Computed values

[transition-state theory on rev-vdW-DF2//r2SCAN+rVV10] SiOCH, modeled as methylated amorphous SiO2 with 2.8 Si-CH3 and 1.4 OH per nm², reaction OH* + triazole → C2H2N3* + H2O (triazole = 1,2,4-triazole), 1.45 nm² cell, gas at 10 Pa (remark: this method missed its lab check on sticking probabilities; one patch of a glass that a learned potential made; the slab may have a lower form): log10 of the net rate per site in s⁻¹, ignoring competing reactions (150 °C) = -7.9, log10 of the net rate per site in s⁻¹, ignoring competing reactions (250 °C) = -6.6, log10 of the net rate per site in s⁻¹, ignoring competing reactions (350 °C) = -5.7, log10 of the net rate per site in s⁻¹, ignoring competing reactions (450 °C) = -5.0
[transition-state theory on r2SCAN+rVV10] clean TiN(100) surface, reaction Ru(tmm)(CO)3 → Ru(tmm)(CO)2* + CO* (Ru(tmm)(CO)3 = tricarbonyl(trimethylenemethane)ruthenium) at a full inhibitor layer of ethanethiol (bound by EtSH → C2H5S* + ½ H2; 5.0 per nm²), less one molecule per cell,, 1.78 nm² cell, gas at 10 Pa (remark: not checked against measurements; a higher saddle may lie on the way; from a constrained structure, not a true saddle; with estimated vibrations): log10 of the net rate per site in s⁻¹, ignoring competing reactions (150 °C) = -17.9, log10 of the net rate per site in s⁻¹, ignoring competing reactions (250 °C) = -14.9, log10 of the net rate per site in s⁻¹, ignoring competing reactions (350 °C) = -12.9
[transition-state theory on optB88-vdW//r2SCAN+rVV10] clean Mo(110), reaction PhPO3H2 → C6H6O3P* + H* (by O-H scission; PhPO3H2 = phenylphosphonic acid), 1.12 nm² cell, gas at 10 Pa (remark: r2SCAN+rVV10 missed its lab check on sticking probabilities): log10 of the net rate per site in s⁻¹, ignoring competing reactions (150 °C) = 4.3, log10 of the net rate per site in s⁻¹, ignoring competing reactions (250 °C) = 4.3, log10 of the net rate per site in s⁻¹, ignoring competing reactions (350 °C) = 4.2, log10 of the net rate per site in s⁻¹, ignoring competing reactions (450 °C) = 4.2
[transition-state theory on optB88-vdW//r2SCAN+rVV10] clean W(110), reaction [C4H7O]* + HfCl4 → Cl* + [C4H7O]HfCl3* at a full inhibitor layer of butanoic acid (bound by nPrCOOH → C4H7O* + O* + ½ H2; 4.0 per nm²), 1.48 nm² cell, gas at 10 Pa (remark: not checked against measurements; the product can fall back, so it assumes a further step that takes 1 s; with estimated vibrations): log10 of the net rate per site in s⁻¹, ignoring competing reactions (150 °C) = -7.2, log10 of the net rate per site in s⁻¹, ignoring competing reactions (250 °C) = -8.5, log10 of the net rate per site in s⁻¹, ignoring competing reactions (350 °C) = -9.3
[transition-state theory on rev-vdW-DF2//r2SCAN+rVV10] a-Si3N4 with 4.3 NH2/nm² and 4.3 NH/nm², reaction BuCCH → C6H10* (in which the surface's Si-N bond parts; BuCCH = 1-hexyne), 1.16 nm² cell, gas at 10 Pa (remark: this method missed its lab check on sticking probabilities; its edge-sharing tetrahedra may be unusually reactive; one patch of a glass that a learned potential made; the slab has a lower form; with estimated vibrations): log10 of the net rate per site in s⁻¹, ignoring competing reactions (150 °C) = -19.3, log10 of the net rate per site in s⁻¹, ignoring competing reactions (250 °C) = -15.8, log10 of the net rate per site in s⁻¹, ignoring competing reactions (350 °C) = -13.4, log10 of the net rate per site in s⁻¹, ignoring competing reactions (450 °C) = -11.6
[transition-state theory on optB88-vdW//r2SCAN+rVV10] bare Cu(111), reaction [CH3S]* + HfCl4 → Cl* + [CH3S]HfCl3 at a full inhibitor layer of methanethiol (bound by MeSH → CH3S* + ½ H2; 6.1 per nm²), 1.48 nm² cell, gas at 10 Pa (remark: not checked against measurements; from a constrained structure, not a true saddle; the separated products may be too high; with estimated vibrations): log10 of the net rate per site in s⁻¹, ignoring competing reactions (150 °C) = -4.1, log10 of the net rate per site in s⁻¹, ignoring competing reactions (250 °C) = -2.3, log10 of the net rate per site in s⁻¹, ignoring competing reactions (350 °C) = -1.1
[transition-state theory on optB88-vdW//r2SCAN+rVV10] amorphous Al2O3 with 7.2 OH per nm², reaction [C4H12NSi]* + Mo(C6H6)2 → [C4H12NSi]Mo(C6H6)* + C6H6 at a full inhibitor layer of bis(dimethylamino)dimethylsilane (bound by SiMe2(NMe2)2 + H* → SiC4H12N* + C2H7N; 1.8 per nm²), 1.11 nm² cell, gas at 10 Pa (remark: not checked against measurements; a structure isn't fully relaxed; from a constrained structure, not a true saddle; one patch of a glass that a learned potential made; the slab has a lower form; the true top may be higher; with estimated vibrations): log10 of the net rate per site in s⁻¹, ignoring competing reactions (150 °C) = -17.3, log10 of the net rate per site in s⁻¹, ignoring competing reactions (250 °C) = -13.8, log10 of the net rate per site in s⁻¹, ignoring competing reactions (350 °C) = -11.4
[transition-state theory on optB88-vdW//r2SCAN+rVV10] a-HfO2 with a surface OH coverage of 6.7 per nm², reaction O-H* + Hf(NO3)4 → O-Hf(NO3)3* + HNO3, 1.19 nm² cell, gas at 10 Pa (remark: r2SCAN+rVV10 missed its lab check on sticking probabilities; a lower, reacted state exists; one patch of a glass that a learned potential made): log10 of the net rate per site in s⁻¹, ignoring competing reactions (150 °C) = 2.5, log10 of the net rate per site in s⁻¹, ignoring competing reactions (250 °C) = 3.9, log10 of the net rate per site in s⁻¹, ignoring competing reactions (350 °C) = 4.0, log10 of the net rate per site in s⁻¹, ignoring competing reactions (450 °C) = 4.0